First-principles data

In2 La1 Mg2 Ni1 (space group Cmcm); r²SCAN; net magnetization: 0.00 μ_B/atom
In2 Pt1 Sr1 (space group Cmcm); r2SCAN, from the optical spectrum; ω_p,intra: 4.29 eV
Be4 S5 Zn1 (space group I-4), temperature: 300, bands: hse06, carriers: holes, doping: 19; r2SCAN's bands fitted to HSE06's (with spin-orbit coupling); band gap used in the calculation (HSE06 with spin-orbit coupling): 4.15 eV
Br2 K1 Mn1 O1 (space group P4/mbm); r2SCAN+rVV10; electron density-of-states effective mass: 3.07 m_e; lightest principal electron mass: 1.10 m_e; heaviest principal electron mass: 1.78 m_e; CB to CB+1 separation ΔE at the CBM k-point: 0.77 eV; density of states effective mass of holes m_dh: 5.45 m_e; lowest hole effective mass in any crystal direction: 0.64 m_e